DFT results

When the reaction GeH4(g) → GeH3* + H* (dissociative adsorption) at the two atoms of one dimer (bare Si and bare Si) on otherwise Br-saturated Si(001)(2×1) (2.36 nm² supercell) is calculated with r2SCAN+rVV10, the R(Ge-Si) in the transition-state geometry, new bond is 3.02 Å, the R(H-Si) in the transition-state geometry, new bond is 1.57 Å, the d(Ge–H) at the TS (bond cleaved) is 1.88 Å and the lower limit of the transition-state imaginary frequency is 199 cm^-1.